Simulation summary

With r²SCAN, we obtain for monoclinic TaHf$_2$Sc$_7$N$_{10}$ (space group No. 10) an E$_f$ of -2.09 eV atom⁻¹. Calculations on tetragonal Nb$_5$C$_4$N (space group No. 87) with r²SCAN yield a shear modulus G of 199 GPa and a Young modulus of 490 GPa.